Q: What does r2SCAN+rVV10 give for P21/c-phase HfO2 with 12.5% of cation sites Y, 6.25% of cation sites Ce and 3.12% of O sites vacant to compensate charge (fully relaxed Hf26Y4Ce2O62 supercell, one special quasi-random structure)?
A: The ρ is 9.137 g/cc and the effective polar optical phonon frequency is 325 cm^-1.